{"compound": "hexagonal Hf6Sn2P", "space_group": "P-62m", "method": "DFT-r2SCAN", "density of states at the Fermi energy including spin-orbit interaction [per eV per atom]": 0.36}
{"compound": "rhombohedral La2NiRuO6", "space_group": "R-3", "method": "r2SCAN+U shifted to the HSE06 gap", "theoretical onset–gap separation (E_onset − E_gap) [eV]": 0.22, "absorption threshold for vertical transitions at α = 10 μm⁻¹ [eV]": 2.08, "direct optical absorption coefficient α at λ = 589 nm [per μm]": 21, "photovoltaic efficiency limit of a 0.5 μm film from direct optical transitions [%]": 10.6}
{"compound": "melilite-type Pb2ZnSi2O7", "method": "DFT-HSE06", "theoretical minimum vertical gap between the valence and conduction bands [eV]": 4.17, "theoretical SOC-corrected band gap [eV]": 3.93, "theoretical lowest direct energy gap with spin–orbit effects [eV]": 3.93}
{"compound": "La2ZrS5", "space_group": "Pnma", "method": "DFT-r2SCAN", "valence-band separation Ev1 − Ev2 [eV]": 0.27}
{"compound": "trigonal RbMnNpO6", "space_group": "P312", "method": "r2SCAN shifted to the HSE06 gap", "absorption threshold for vertical transitions at α = 1 μm⁻¹ [eV]": 2.94, "theoretical onset–gap separation (E_onset − E_gap) [eV]": 0.05, "absorption threshold for vertical transitions at α = 10 μm⁻¹ [eV]": 3.82, "direct optical absorption coefficient α at λ = 589 nm [per μm]": 0.00, "photovoltaic efficiency limit of a 0.5 μm film from direct optical transitions [%]": 4.7}
{"compound": "orthorhombic La2Cu2Ga", "space_group": "Immm", "method": "DFT-r2SCAN", "Cu NQCC (absolute value) [MHz]": 27.0, "maximum copper nuclear quadrupole resonance (NQR) frequency [MHz]": 13.5, "electric field gradient (EFG) Vzz at gallium nuclei [×10²¹ V/m²]": 0.50, "EFG asymmetry parameter η at the Ga site": 0.62, "Ga NQCC (absolute value) [MHz]": 2.05, "maximum gallium nuclear quadrupole resonance (NQR) frequency [MHz]": 1.09}
{"compound": "monoclinic K2Cd2SeS2", "space_group": "C2/m", "method": "r2SCAN+rVV10", "mean atomic volume [Å³ per atom]": 28}
{"compound": "monoclinic InSbTe4", "space_group": "C2/m", "method": "r2SCAN+rVV10", "formation energy per atom [eV per atom]": -0.1}
{"compound": "orthorhombic Pt2Ge", "space_group": "Pnma", "method": "DFT-r2SCAN", "unscreened free-carrier plasma energy ħω_p [eV]": 4.57, "lowest principal unscreened plasma frequency [eV]": 4.30, "energy of the lowest plasmon mode [eV]": 15.81, "solar absorptance αs (opaque) [%]": 44, "visible light transmittance of a 10 nm film [%]": 19, "spectral width of the hyperbolic regime [eV]": 0.00}
{"compound": "monoclinic LiTlPbCl4", "space_group": "P21/m", "method": "r2SCAN+rVV10 shifted to the HSE06 gap", "long-wavelength index of refraction": 2.01, "optical permittivity ε_opt": 4.04, "refractive index at 589 nm": 2.08, "long-wavelength birefringence": 0.097, "birefringence at 589 nm": 0.106, "Abbe no.": 22}
{"compound": "tetragonal La2ScSn", "space_group": "P4/mmm", "method": "DFT-r2SCAN", "imaginary part of the dielectric constant due to interband transitions at 0.5 eV": 94, "imaginary part of the dielectric constant due to interband transitions at 0.75 eV": 42, "imaginary part of the dielectric constant due to interband transitions at 1 eV": 30, "imaginary part of the dielectric constant due to interband transitions at 1.25 eV": 30, "imaginary part of the dielectric constant due to interband transitions at 1.5 eV": 23, "imaginary part of the dielectric constant due to interband transitions at 2 eV": 19}
{"compound": "monoclinic Co3O2F4", "space_group": "P21/c", "method": "r2SCAN+U", "me*[010] [m_e]": 8.6, "electron effective mass me* at 8° from a [m_e]": 22}
{"compound": "orthorhombic ThCoGe", "space_group": "Cmcm", "method": "DFT-r2SCAN", "density of states at the Fermi energy including spin-orbit interaction [per eV per atom]": 0.70}
{"compound": "monoclinic Dy2NiMnO6", "space_group": "P21/c", "method": "r2SCAN+U", "Curie temperature (Tc) without the contribution of 4f moments [K]": 121, "magnetic ordering temperature in the mean-field approximation with 4f moments omitted [K]": 169, "Curie-Weiss temperature ΘCW (4f moments not included) [K]": 159, "total magnon bandwidth W_mag [meV]": 74, "spin-wave stiffness [meV Å²]": 83, "exchange constant A [pJ/m]": 1.5}
{"compound": "orthorhombic ScTi3", "space_group": "Cmcm", "method": "DFT-r2SCAN", "elastic tensor component C11 [GPa]": 168, "elastic tensor component C12 [GPa]": 62.3, "elastic tensor component C13 [GPa]": 60.0, "elastic tensor component C22 [GPa]": 173, "elastic tensor component C23 [GPa]": 57.2, "elastic tensor component C33 [GPa]": 169}
{"compound": "monoclinic K3Sr2NpS6", "space_group": "C2/m", "method": "r2SCAN+rVV10 shifted to the HSE06 gap", "refractive index n for 589 nm light polarised almost normal to the a–b plane": 2.18, "refractive index along the b axis at 589 nm": 2.30, "RI at 589 nm (vibration direction 4° from a)": 2.34}
{"compound": "monoclinic BeSb2", "space_group": "C2/c", "method": "r2SCAN+rVV10", "formation energy per atom [eV per atom]": 0.0}
{"compound": "orthorhombic Rb2AgAlAs2", "space_group": "Ibam", "method": "r2SCAN+rVV10 shifted to the HSE06 gap", "long-wavelength index of refraction": 2.79, "optical permittivity ε_opt": 7.80, "refractive index at 589 nm": 3.27, "long-wavelength birefringence": 0.234, "birefringence at 589 nm": 0.267, "absorption threshold for vertical transitions at α = 1 μm⁻¹ [eV]": 1.64}
{"compound": "orthorhombic LaRh3Bi", "space_group": "Imma", "method": "DFT-r2SCAN", "Fermi-level density of states [per eV per atom]": 0.44}
{"compound": "orthorhombic Cs2P2S6", "space_group": "Immm", "method": "r2SCAN+rVV10", "mean Bader effective charge QB of Cs [e]": 0.83, "mean Bader effective charge QB of P [e]": 1.73, "mean Bader effective charge QB of S [e]": -0.85}
{"compound": "Ca3Ni2Ge8", "space_group": "Cmmm", "method": "DFT-r2SCAN", "calcium 3d density of states at the Fermi energy per eV per calcium atom": 0.20, "nickel 3d density of states at the Fermi energy per eV per nickel atom": 0.38, "germanium 4s density of states at the Fermi energy per eV per germanium atom": 0.057, "germanium 4p density of states at the Fermi energy per eV per germanium atom": 0.25}
{"compound": "monoclinic Rb3Tl2Br5", "space_group": "C2/m", "method": "r2SCAN+rVV10", "mean atomic volume [Å³ per atom]": 38}
{"compound": "triclinic Zn2(BO3)(OH)·H2O", "space_group": "P1", "method": "r2SCAN+rVV10", "energy above the convex hull [meV atom⁻¹]": 37, "atomization energy per atom [eV per atom]": 4.43, "crystal density [g/cm³]": 3.05}
{"compound": "rhombohedral RbK2CeI6", "space_group": "R3", "method": "r2SCAN+U", "site-resolved magnetic moment (Ce) [μB]": 1.03}
{"compound": "orthorhombic ZnMnScS4", "space_group": "Imma", "method": "DFT-r2SCAN", "net magnetic moment μ [μB/atom]": 0.6}
{"compound": "cubic MgZrNiZn", "space_group": "F-43m", "method": "DFT-r2SCAN", "abs. cross section per particle volume (small sphere in water, 400–700 nm) [μm²/μm³]": 14, "abs. cross section per particle volume (small sphere in water, 700–1350 nm) [μm²/μm³]": 6.2}
{"compound": "rhombohedral Na3TaSeS3", "space_group": "R3m", "method": "DFT-HSE06", "theoretical minimum vertical gap between the valence and conduction bands [eV]": 4.16, "theoretical SOC-corrected band gap [eV]": 3.98, "theoretical lowest direct energy gap with spin–orbit effects [eV]": 4.11}
{"compound": "tetragonal BeZnGe2As4", "space_group": "I-4", "method": "DFT-r2SCAN", "in-plane (ab) electron effective mass [m_e]": 0.22, "electron effective mass along the c axis [m_e]": 0.30}
{"compound": "tetragonal CuPd2F6", "space_group": "P42/mnm", "method": "r2SCAN+U", "electric field gradient (EFG) Vzz at copper nuclei [×10²¹ V/m²]": 28.2, "EFG asymmetry parameter η at the Cu site": 0.27, "Cu NQCC (absolute value) [MHz]": 150, "maximum copper nuclear quadrupole resonance (NQR) frequency [MHz]": 76.0}
{"compound": "cubic Cd4B6O13", "space_group": "I-43m", "method": "DFT-r2SCAN", "formation energy per atom [eV per atom]": -2.2}
{"compound": "MgNi6In8", "space_group": "R-3", "method": "DFT-r2SCAN", "ε1 at 633 nm": 4.6, "imaginary dielectric function ε2(633 nm)": 19}
{"compound": "monoclinic PaS4I", "space_group": "P21/m", "method": "r2SCAN+rVV10", "S–S nearest-neighbor distance [Å]": 2.08, "minimum protactinium–sulfur bond distance d_min [Å]": 2.71, "minimum protactinium–iodine bond distance d_min [Å]": 2.99}